DFT results

trigonal CsIrS2 (P-3m1)
functional: r2SCAN+SOC
mean electron effective mass: 0.62 m_e

CuAl7 (Fm-3m)
functional: PBEsol+SOC
density of states within about 0.2 eV of the Fermi level: 0.309 states/eV per atom

Mn3Ni2 (P4/mmm)
functional: OFR2
remark: doubtful: it includes the strain energy of another functional's geometry
formation energy: -0.06 eV/atom

Ba2RuZnO6 (Fm-3m), +2% uniaxial strain along [111]
functional: HSE
remark: not the ground state; doubtful: the cells may be in different spin or electronic states, so their differences needn't come from the stated change
largest spin moment on one atom: 1.272 μB
uniaxial stress, positive in tension: 3.538 GPa

orthorhombic Zr4CN (Cmmm), -1% biaxial strain in the (010) plane
functional: PET-OMAD-S (machine-learned potential)
lowest optical phonon at the zone centre (negative if imaginary): -97.31 cm⁻¹

hexagonal Re3SnGe2 (P6/mmm), on the lattice of Mn3SnGe2
functional: vdW-DF-C09
density of states within about 0.2 eV of the Fermi level: 0.753 states/eV per atom

trigonal InGa3P2As2 (P3m1), at 2 GPa
functional: vdW-DF2
volume: 24.8 Å³/atom

tetragonal MgHg4STe4 (I-4m2)
functional: GGA-PBEsol
remark: without LO-TO splitting
highest zone-center phonon frequency: 267 cm-1